Compound & System & Functional & Remark & Result \\
\hline
NO adsorbed on Si(100)-(2×1), with one Cl on each dimer atom & coverage 0.85 per nm², intact & r2SCAN+rVV10 & the gap nearly closes, so it's sensitive to the cell and method; at best metastable, as a reacted form is lower in r2SCAN+rVV10 & shortest nonbonded distance from adsorbate N to surface Cl 3.33 Å; largest change in N-O bond length on adsorption 0.000 Å \\
Sn(NMe2)4 adsorbed on Ge(100)-(2×1), with one Cl on each dimer atom & intact molecule, surface coverage 0.78 nm^-2 & r2SCAN+rVV10 & the gap nearly closes, so it's sensitive to the cell and method; at best metastable, as a reacted form is lower in r2SCAN+rVV10 & shortest nonbonded distance from adsorbate N to surface Cl 2.86 Å; largest change in Sn-N bond length on adsorption 0.015 Å; largest change in C-H bond length on adsorption 0.011 Å \\